First-principles data

Compound & Space group & System & Functional & Remark & Apparent activation energy for a-axis diffusion by the Ca vacancy mechanism at 300 °C, vacancy formation plus migration [eV] & Apparent activation energy of a-axis diffusion by the Ca interstitial mechanism at 300 °C, including defect formation and migration [eV] \\
\hline
calcium monosilicide & Cmcm & 0.2 at% Si above stoichiometry & RPBE + dilute-defect thermodynamics & the same calculation in r2SCAN missed its lab check on diffusion in compounds & 1.40 & 5.37 \\